We ran DFT-r2SCAN on AgPtMg2 in Pmmm, No. 47 and found that its mean atomic volume is 17 A^3/atom.

We ran DFT-r2SCAN on AgCu3K3Cs in Pmm2, No. 25 (remark: doubtful: two programs disagree under PBEsol) and found that its cell parameter along the c axis is 12.15 Å.